First-principles data

Calculations on S on the Al site at the (101)[010] symmetric tilt grain boundary of θ-CuAl2 (boundary loaded with 1.08 solute atoms per nm²) with RPBE (remark: not checked against measurements; a lower structure of the clean boundary exists) yield an energy of segregation from the same kind of site in bulk CuAl2 to the most stable site (negative if bound) of -0.50 eV.